Simulation summary

## A-type O₃Y₂ in P3̄m1, ε_biax = +2.4% in the (0001) plane, all other strains zero
HSE06+BSE results
BSE refractive index at 589 nm: 2.170
lab value: unstrained O3Y2 (Ia-3): refractive index = 1.92 (mean index)

## Be₂Cd₂Se₃Te in Pm
optB88-vdW results
atomic volume: 24 A^3/atom

## Cl₆NaRbTe in P312
r²SCAN+D3(BJ) results
atomic volume: 32 A^3/atom

## In2GaAsSb2 in P3m1, -1.5% biaxial strain in the (0001) plane
HSE06 hybrid DFT results
calculated bandgap: 0.0 eV

## CaN₂Zr in R3̄m
HSE06 hybrid DFT results
calculated bandgap: 1.4 eV

## BrCl₂Cs₃I₃K₃ in Cm
r²SCAN+D4 results
calculated bandgap: 4.4 eV

## AlAsSZn in R3m
PET-OMat-S (machine-learned potential) results
bulk modulus: 64 GPa

## AsN₄PSr in Cc, using the CaAsPN₄ cell parameters
r2SCAN meta-GGA results
remark: without LO-TO splitting
highest Γ-point phonon frequency: 1083 cm-1

## BiBr₄Cl₂InRb₂ in P1
GGA-PBEsol results
hole effective mass mh* harmonically averaged over directions: 0.195 m₀
arithmetic mean of the Voigt and Reuss shear moduli: 4.80 GPa
Young's modulus E in the Hill approximation: 13.02 GPa
highest Gamma-point phonon wavenumber of the calculated cell: 214.6 cm-1
ΔE_mix vs. R3 Rb₂InBiCl₆ and R3 Rb₂InBiBr₆: 0.790 meV/atom
Poisson's ratio (Voigt–Reuss–Hill average): 0.357

## Mg₂Pb₂SSe₃ in P3m1, using the Mg₂Cd₂SSe₃ cell parameters
PET-OMat-S+D3(BJ) (machine-learned potential) results
remark: without LO-TO splitting
highest Γ-point phonon frequency: 371 cm-1

## Mg₅Te₆Zn in P3̄1m, +1% uniaxial strain parallel to [0001]
PET-MAD-S 1.6 (machine-learned potential) results
wavenumber of the lowest-lying optical phonon at the Brillouin zone centre (negative if imaginary): 43.16 cm-1

## IrRbS₂ in R3m
evGW0@PBEsol results
calculated minimum direct band gap: 2.138 eV

## NaBeBi in P63/mmc
DD-r²SCANH results
calculated minimum direct band gap: 1.565 eV

## LiPSr in P4/nmm
SOGGA results
me*: 0.17 m₀

## CaMgO₅Zn₃ in Imm2
r2SCAN meta-GGA results
E_form: -2.1 eV/atom

## Au3In in Pmm2
r²SCAN+rVV10+SOC results
E_form: -0.1 eV/atom

## PtSSi in Pca2₁
GGA-PBEsol results
me*: 0.28 m₀

## Al₃N₄Sc in P3m1, ε_biax = -3% in the (0001) plane
r2SCAN meta-GGA results
(0001) out-of-plane strain: 2.002 %

## CdLi₂SnTe₄ in I4̄2m
r2SCAN meta-GGA results
E_form: -0.7 eV/atom

## As₂BTi₆ in P6̄2m
GGA-PBEsol results
c33: 254.8 GPa
c44: 117.8 GPa
Poisson's ratio (Voigt–Reuss–Hill average): 0.228
longitudinal sound velocity vl (polycrystalline): 7.267 km s⁻¹
isotropic aggregate VS: 4.313 km s⁻¹
Debye temperature ΘD from the average sound velocity: 584.4 K

## Ga₃La₄Ni in Pmm2
GGA-PBEsol results
atomic volume: 25 A^3/atom

## NbO₆ScSr₂ in Fm3̄m
HSE06 hybrid DFT results
atomic volume: 13 A^3/atom

## Cd₃MgS₃Se in P3m1
r²SCAN+D4 results
average high-frequency dielectric constant: 5.139
directionally averaged long-wavelength refractive index: 2.267

## BCs₃O₃ in P6₃/m
r²SCAN+D3(BJ)-ATM results
average high-frequency dielectric constant: 2.403
directionally averaged long-wavelength refractive index: 1.550